DFT results

Q: What does GGA-PBE give for CaBe3Co in Cmcm?
A: The formation energy per atom is 0.21 eV/atom.

Task: estimate the r²SCAN result for SnAs2Te4 in I-4m2.
Answer: formation energy per atom 0.07 eV/atom

Q: What does PET-OMat-S (machine-learned potential) give for NiGaZn2 in P4/mmm?
A: The formation energy per atom is -0.10 eV/atom.

Task: estimate the GGA-PBE result for SmVB4 in Pbam.
Answer: formation energy per atom -0.64 eV/atom